Computed values

Within SCAN+rVV10, MgZn2SSe2 (Imm2) is found to have a theoretical minimum vertical band gap of 2.204 eV.

Within HSE, YNbSe4 (C2/c) (+1.5% biaxial strain in the (100) plane) is found to have a theoretical minimum vertical band gap of 0.860 eV.

Within HSE, SnC2N2Se2 (P-1) is found to have a theoretical minimum vertical band gap of 2.943 eV.

the sodium lithium indium fluoride NaLi2InF6 (R3) was studied in evGW0@r2SCAN, where its theoretical minimum vertical band gap equals 9.970 eV.

C10Br8N2 (P21/c) (at 3 GPa) was studied in HSE06+D3(BJ), where its theoretical minimum vertical band gap equals 3.281 eV.

Within evGW0@r2SCAN, Na2H4ScO4Cl (P4/nmm) is found to have a theoretical minimum vertical band gap of 7.596 eV.

Within GGA-PBEsol, the cesium tantalum iodide CsTaI6 (C2/m) is found to have a theoretical minimum vertical band gap of 0.828 eV.

Within WC, a sheet of W3MoS7Se is found to have a theoretical minimum vertical band gap of 1.681 eV.

alpha-CF4 (C2/c) was studied in MN12-SX, where its theoretical minimum vertical band gap equals 11.85 eV.

Within LDA, sodium perrhenate (I41/amd) is found to have a theoretical minimum vertical band gap of 3.907 eV.

Within HSE, Mg2ZnS2Te (P3m1) (on the lattice of Mg2SnS2Te) is found to have a theoretical minimum vertical band gap of 1.304 eV.

cadmium zirconate (Pnma) was studied in GLLB-SC, where its theoretical minimum vertical band gap equals 4.716 eV.

the magnesium aluminum oxide Mg3Al2O6 (R3m) was studied in HSE, where its theoretical minimum vertical band gap equals 5.485 eV, its harmonic average of the effective mass of holes over crystal directions equals 2.694 m₀, its Voigt–Reuss–Hill shear modulus equals 59.74 GPa, its Hill Young's modulus EH equals 160.3 GPa, its elastic stiffness c11 equals 254.6 GPa and its elastic stiffness c12 equals 157.6 GPa.

Within HSE, Li5PS4Cl2 (Amm2) is found to have a theoretical minimum vertical band gap of 3.915 eV.

Ba3P2O2Te6 (P-3m1) was studied in TPSSh, where its theoretical minimum vertical band gap equals 0.388 eV.

carbon disulfide (Pnma) (at 1.5 GPa) was studied in r2SCAN0, where its theoretical minimum vertical band gap equals 4.399 eV.

Within WC, the rhodium bismuth selenide RhBiSe (P213) is found to have a theoretical minimum vertical band gap of 0.696 eV.

Within r²SCAN, the sodium gold gallium fluoride Na2AuGaF6 (C2/m) is found to have a theoretical minimum vertical band gap of 3.567 eV.

Within r²SCAN, SrB2PtO6 (R-3) is found to have a theoretical minimum vertical band gap of 2.810 eV.

Within HISS, Pb2MgSeTe2 (I4/mmm) is found to have a theoretical minimum vertical band gap of 1.663 eV.

Within GW (G0W0 from r2SCAN), C14H12O8S4 (P-1) (+2.4% uniaxial strain along [100]) is found to have a theoretical minimum vertical band gap of 3.009 eV.

Within HSE, the strontium calcium vanadium oxide SrCaV2O7 (C2) is found to have a theoretical minimum vertical band gap of 5.169 eV, a Voigt–Reuss–Hill shear modulus of 29.29 GPa, a Hill Young's modulus EH of 77.19 GPa, a VRH Poisson's ratio of 0.318, a vL (polycrystal) of 5.753 km/s and a transverse elastic wave velocity in the polycrystal of 2.973 km/s.

Al6N2P3As (Cm) was studied in HSE, where its theoretical minimum vertical band gap equals 1.204 eV.

KHgSe (C2/m) (on the lattice of KHgS) was studied in HSE06@PBE, where its theoretical minimum vertical band gap equals 1.721 eV.

C4HClN2S2 (P21/c) was studied in r2SCAN+D3(BJ), where its theoretical minimum vertical band gap equals 1.759 eV.

C8H12N4 (P-1) (-1.2% uniaxial strain along [001]) was studied in HSE06+D3, where its theoretical minimum vertical band gap equals 4.908 eV.

Within HSE06+D3, CH4N2Se (P4/nmm) (at 2 GPa) is found to have a theoretical minimum vertical band gap of 4.778 eV and a harmonic average of the effective mass of holes over crystal directions of 1.561 m₀.

Within HISS, the hafnium zirconium oxide Hf3ZrO8 (Amm2) (+3% biaxial strain in the (001) plane, other dimensions held) is found to have a theoretical minimum vertical band gap of 6.601 eV.

Within PBE0@PBE, the hafnium zirconium sulfide HfZr3S8 (P-4m2) is found to have a theoretical minimum vertical band gap of 2.576 eV.

Within r2SCAN-L, In2Al3AsSb4 (R3m) is found to have a theoretical minimum vertical band gap of 0.207 eV.

Within optB86b-vdW, MgPbZn2Se2S2 (Cm) (on the lattice of MgHgZn2Se2S2) is found to have a theoretical minimum vertical band gap of 1.307 eV.

Within CAM-B3LYP, cubic gallium nitride is found to have a theoretical minimum vertical band gap of 6.080 eV. When GaN (F-43m) is measured, the band gap is 3.3 eV (cubic).